DFT results

crystal & symmetry & case & functional & remark & result \\
\hline
bare Si0.5Ge0.5(100), with buckled dimers (p(2×2)) & - & Mo atom (bonded to 2 O and 2 Cl, and to Ge of the surface) of intact adsorbed MoO2Cl2, coverage 0.82 per nm² & r2SCAN on r2SCAN+rVV10 geometries & one random arrangement of the alloy; at best metastable, as a reacted form is lower & Bader atomic charge q(Mo) in the electronic ground state 2.09 e \\
Sr$_5$Ti$_4$O$_{13}$ in the Ruddlesden-Popper structure with 4 substitutional Pb on the Sr sublattice per 2-formula-unit cell & - & lowest arrangement found, stress-free, space group P-1, the ideal Ruddlesden-Popper cell's axes a ≤ b, single domain at 0 K and fixed strain & DFT (PBEsol) & the same calculation in r2SCAN+rVV10 missed its lab check & mean static dielectric constant ε$_0$ 186; total (electronic + ionic) dielectric constant along a 298; zero-frequency dielectric constant for E ∥ b 55.9; static ε$_r$ along c 205 \\
rutile TiO2 & P42/mnm & Rh on Ti's site & DD-RSH-CAM & a charge may not be stable & zero-phonon line (ZPL) for electron capture at q = 0 2.70 eV; structural relaxation energy after a defect of charge 0 captures an electron 0.78 eV; average phonon energy for electron capture in charge state 0 85 meV; lower bound on the HR factor for electron capture at charge 0 9.1; classical electron capture barrier for charge state 0 1.18 eV; photoluminescence peak energy for radiative recombination of a conduction-band electron with the defect in charge state 0 1.92 eV \\
bare Mo(110) & - & surface Mo atom (bonded to 10 Mo, and to O of the adsorbate; 0.1 Å above the adsorbate-free surface's top heavy atom; one of 3 alike) beside intact adsorbed Hf(OiPr)4, coverage 0.65 per nm² & RPBE ΔSCF on r2SCAN+rVV10 geometries & its lab check passed, but had no case like this & Mo 3d5/2 core-level binding energy (CLBE, Fermi-level reference, aligned to one measured peak) 227.88 eV; Mo 3d5/2 binding energy shift relative to the substrate peak -0.02 eV \\
OH-terminated amorphous SiO$_2$ (4.1 OH nm⁻²) & - & band of the umbrella of SiH3 bonded to O (one mode per cell) at the reacting site after the step O-H* + SiH3(NiPr2) → O-SiH3* + HNiPr2, 1.5 nm² cell & DFT (PBEsol) & not checked against measurements; one small patch, and a learned potential made the glass; the product may have lower forms; rough, from few k-points & IR intensity per cell summed over both in-plane directions 400 km/mol \\
the aqueous oxidation of the Si-Si bond of SiF2-Si on an edge of a ten-atom cage cut from silicon and capped with H, as on a (100) face (a cluster model of silicon) by H2O2 with NH3 & - & 3 further explicit waters, etchant at 1 mol/L, its parts already together, an alternative to the lowest path found, multistep oxidation & PBE0-D3(BJ)/SMD//B3LYP-D4 & this method missed its lab check & maximum Gibbs energy rise from the reactants or any minimum to a later transition state at 25 °C 42.1 kJ/mol \\
gas-phase silylation Pt(MeCp)(CH3)3 + SiHCl3 → Pt(SiCl3)(MeCp)(CH3)2 + CH4 & - & - & ωB97X-D3(BJ) & - & activation entropy ΔS‡ at 298 K and 1 bar for the singlet pathway from isolated reactants -187.5 J/(mol K); zero-point energy correction to the activation enthalpy from separated reactants (singlet pathway) -0.4 kJ/mol \\
MgSiO$_3$ (amorphous) & - & one Kr atom & transition-state theory on r2SCAN on r2SCAN+rVV10 geometries & not checked against measurements; a learned potential made the glass; uncertain by an order of magnitude or more; a real film may be far more permeable; in some cells a lower path may be missing, or counted from a lower form of the glass, or one of the path's saddles is unconfirmed, so the barrier may be too low & log10 P (P in mol m⁻¹ s⁻¹ Pa⁻¹, dilute gas, 25 °C, median of 5 cells) -91.2; log10 P (P in mol m⁻¹ s⁻¹ Pa⁻¹, dilute gas, 200 °C, median of 5 cells) -62.9; log10 P (P in mol m⁻¹ s⁻¹ Pa⁻¹, dilute gas, 400 °C, median of 5 cells) -48.5; log10 P (P in mol m⁻¹ s⁻¹ Pa⁻¹, dilute gas, 900 °C, median of 5 cells) -34.0 \\
IrSi & Pnma & MnP-type structure, axes b < a < c, in tension along [100], other stresses relaxed & DFT (r2SCAN) & - & lateral strain in the [010] direction at 6.2% elongation -4.2 %; lateral strain in the [010] direction at 7.5% elongation -7.1 % \\
amorphous In-Zn oxide (In:Zn = 5:1) & - & Zn atom (bonded to 5 O; 2.56 Å from the defect) at interstitial H (charge -1; as a hydroxyl; nearest metals Zn at 2.3 Å, Zn at 2.6 Å, In at 2.7 Å, In at 2.7 Å and In at 3.0 Å) & LAK on r2SCAN geometries & such values missed their lab check; a learned potential made the glass; it may ionize in a larger cell; metals trap two of the electrons, and in HSE06 such forms are almost never as stable as charge +1; includes a lasting rearrangement of the glass & QCC C_Q for Zn-67 25.1 MHz \\
Nb2N & P-31m & Sb migration by the interstitial mechanism & DFT (r2SCAN) & - & Q$_B$(Sb, TS) from Bader charge analysis -0.67 e; magnetic moment of Sb at the transition state 0 Bohr magnetons; saddle-point relaxation volume 23.3 Å^3; shortest Sb–Nb separation in the transition-state geometry 2.42 Å; shortest Sb–N separation in the transition-state geometry 2.82 Å \\
a shorted capacitor of polar (Pca21) Hf0.5Zr0.5O2 (111) between Rh(111) electrodes & - & 6 cation planes thick, ordered alloy, fcc Rh strained to fit the film, abrupt single-domain model, polarization counted from cubic fluorite, with 1 O removed for each outermost cation at its top interface, polarized toward the top interface, at the interface that the polarization points away from & r2SCAN+rVV10 & not checked against measurements & interfacial O–Rh contact density (O in the film, Rh in the electrode) 11.0 per nm²; minimum d(O–Rh) across the interface (film O, electrode Rh) 1.98 Å; average O(film)–Rh(electrode) contact distance 2.19 Å; interfacial Zr–Rh contact density (Zr in the film, Rh in the electrode) 17.7 per nm²; minimum d(Zr–Rh) across the interface (film Zr, electrode Rh) 2.86 Å; average Zr(film)–Rh(electrode) contact distance 3.41 Å \\